DFT results

Formula & Space group & Functional & Remark & Result \\
\hline
PdCaTe & I4_1md & r²SCAN & - & V/N 25.2 Å³/atom \\
Cd5S3Se2 & R3m & GGA-PBEsol & - & lowest zone-center optical phonon frequency (negative if imaginary) 26.31 1/cm; average lattice thermal conductivity at room temperature 6.145 W/m-K; in-plane (⊥ c) lattice thermal conductivity at room temperature 6.595 W/m-K; isotopically pure lattice thermal conductivity κ_pure at room temperature, averaged over x, y and z 6.312 W/m-K \\
BaZrF6 & Cmme & HSE06 & - & lowest zone-center optical phonon frequency (negative if imaginary) 37.99 1/cm \\
Al2MgGeN4 & I-42m & TASK & doubtful & electron band mass 0.42 m_e \\
SrRaSe2 & R-3m & SOGGA & - & stiffness matrix element C13 30.86 GPa; stiffness matrix element C33 65.52 GPa; stiffness matrix element C44 33.58 GPa; VRH Poisson's ratio 0.260; v_L (polycrystal) 3.538 km s⁻¹; polycrystalline shear wave velocity 2.016 km s⁻¹ \\
NiRuCaO6 & P312 & HSE06 & - & DOS spin polarization near E_F 100 %; max. atomic spin moment m_s 1.275 Bohr magnetons \\
RhNiCuIn & F-43m & GGA-PBEsol & - & V/N 13.7 Å³/atom \\
RuRbKO2Cl4 & I-4m2 & r²SCAN & doubtful & direction-averaged hole mass m_h (harmonic mean) 2.899 m_e \\